Calculated properties

At the rev-vdW-DF2 level, W(CH₃) adsorbed on the Si-terminated (112) surface of tetragonal WSi₂ shows a shortest adsorbate-to-substrate W–Si bond distance of 2.49 Å, a minimum W(ads)-W(surf) bond distance of 3.23 Å, a W-C bond length of the adsorbed species of 2.12 Å and a longest intra-adsorbate C-H bond length of 1.11 Å.